Simulation summary

| Crystal | System | Theory | Remark | Quadrupole coupling C_Q of ¹⁷O [MHz] | Field-gradient asymmetry η |
|---|---|---|---|---|---|
| low-density a-InGaZnO4 model with ρ = 5.53 g·cm⁻³ | O atom (neighbours Ga at 1.83 Å (which has 4 O), Zn at 2.05 Å (5 O), Zn at 2.20 Å (5 O), In at 2.27 Å (6 O); 3.55 Å from the defect) at an O vacancy (charge +2; the missing O was bonded to 1 In, 2 Ga and 1 Zn; nearest metals In at 2.4 Å, Ga at 2.5 Å, Zn at 2.5 Å, Ga at 2.7 Å and Ga at 3.3 Å) | HSE06 on r²SCAN geometries | such values missed their lab check; a learned potential made the glass | -3.63 | 0.32 |